Simulation summary

We ran DFT-LDA on C4Cl6 (C2/m) (at 1.5 GPa) (remark: doubtful) and found that its conduction-band effective mass is 1.54 mₑ.
When Mn4C3O (Cmmm) is calculated with HSEsol, the calculated energy gap is 0.00 eV.
When IrFe3 (P4/mmm) is calculated with TM, the magnetization M is 2.25 μB/atom.
When cadmium selenide (P63/mmc) (started as NiAs type) is calculated with rev-vdW-DF2, the calculated energy gap is 0.00 eV. Experiment gives CdSe (P63mc) a band gap of 1.75 eV (n-type).